| Crystal | Space group | System | Functional | Result |
|---|---|---|---|---|
| AuZn2Ga | P4/mmm | (110) surface, 9.8 Å film | DFT (PBEsol) | work function φ 4.4 eV |
| Y2ZrZn3 intermetallic | No. 164 | (10-10)-oriented surface, 16.8 Å film | r²SCAN+SOC | work function φ 3.1 eV |
| VWSn | I4/mmm | (110) surface, 8.9 Å film | hybrid DFT (HSE06) | electronic DOS in a window of about ±0.2 eV centered on the Fermi energy 0.364 states/eV per atom; spin polarization around the Fermi energy -47.36 %; max. atomic spin moment ms 1.926 Bohr magnetons |
| potassium gold phosphide (K5AuP2) | No. 166 | - | DFT (PBEsol) | lattice constant a 5.565 Å; unit cell dimension c 26.26 Å; density 3.214 g/cm3; mean nearest-neighbour (NN) spacing 2.981 Å; shortest interatomic contact 2.384 Å |